Formula, Space group, Case, Functional, Remark, Result
h-boron nitride, -, "Si–Mg defect pair (Si_B–Mg_B), at the measured lattice, charge +1, spin 1/2, about C1 symmetry, nucleus: B with 3 N at 1.44 to 1.45 Å, 1.44 Å from the atom with the most spin", PBEsol on HSE06 geometries, -, isotropic ¹¹B hyperfine coupling constant -9.56 MHz; A_dip(¹¹B) (A∥ = A_iso + 2A_dip) 4.02 MHz; C_Q(¹¹B) 3.39 MHz; N↑ − N↓ in the atom's Voronoi cell 0.010 electrons
tetragonal SrTiO3, I4/mcm, "Ru on Ti's site, net spin 3 μB at charge +1 and 2 μB at charge 0", HISS, "depends on the cell's size; may include a distortion of the host itself; such barriers missed their lab check, and real ones can be far lower", "electron capture barrier from Marcus theory (initial charge state +1) 0.22 eV; ΔE_b for hole capture, q = 0 (classical, from potential energy curves along the configuration coordinate) 0.38 eV; nonradiative hole capture barrier in the Marcus approximation, charge state 0 before capture 0.33 eV"